Calculations on hexagonal ReIn (P6/mmm) with PBEsol+SOC yield a density of states within about 0.2 eV of the Fermi level of 0.426 states/eV per atom.
With DFT (r2SCAN), we obtain for orthorhombic SrNiAgZn₂ (Cmcm) a density of 6.502 g/cm³, a mean distance to the nearest neighbour of 2.624 Å, a lattice constant a of 6.281 Å, a lattice constant b of 10.28 Å, a lattice constant c of 6.092 Å and a mean distance from the Ag site to its 5 nearest neighbours of 2.653 Å.
Calculations on SrCu2SiSSe3 (P1) with DFT (r2SCAN) yield a volume of 22.7 Å³/atom.
Calculations on Ru3Ni2Al5 (P2/m) with AM05 yield an energy of formation of -0.70 eV/atom.
Calculations on monoclinic Ga₂SbTe₂Se₂ (Cm) with hybrid DFT (HSE06) yield an energy of formation of -0.29 eV/atom.
Calculations on Mg2NF (I41/amd) (at 20 GPa) with DFT (r2SCAN) yield a lowest optical phonon at the zone centre (negative if imaginary) of 125.9 cm⁻¹, a mean lattice thermal conductivity at 300 K of 24.89 W/(m K), a lattice thermal conductivity across the c axis at 300 K of 29.89 W/(m K), a lattice thermal conductivity along the c axis at 300 K of 14.90 W/(m K) and a mean lattice thermal conductivity at 300 K with a single isotope of each element of 25.81 W/(m K).
With DFT-PBEsol, we obtain for trigonal RbLiZnF₆ (P312) (remark: without LO-TO splitting) a top optical phonon of 464 cm-1.
Calculations on cubic Hf₄O (Pm3̄m) with DFT-PBEsol yield a Poisson's ratio (Hill average) of 0.257, a longitudinal speed of sound in a polycrystal of 4.391 km/s, a transverse speed of sound in a polycrystal of 2.510 km/s and an elastic Debye temperature of 318.9 K.
Calculations on tetragonal cadmium indium sulfide (I4̄2m) (constrained to the CdIn₂Se₄ lattice) with DD-RSH-CAM yield a calculated band gap of 2.70 eV. Experiment gives unstrained CdIn2S4 (spinel, Fd-3m) a band gap of 2.3 eV.
Calculations on Sc3InN4 (Cmmm) (+4.5% biaxial strain in the (001) plane) with DFT-PBEsol yield an energy relative to the unstrained cell of 59.76 meV/atom and a mean in-plane stress, positive in tension of 17.35 GPa.
Calculations on orthorhombic Zr₂CN (Pmmn) with hybrid DFT (HSE06) yield a density of states within about 0.2 eV of the Fermi level of 0.169 states/eV per atom.
Calculations on CuGeSb (P213) with DFT (r2SCAN) yield a lattice constant a of 6.168 Å, a density of 7.301 g/cm³ and a mean distance to the nearest neighbour of 2.534 Å.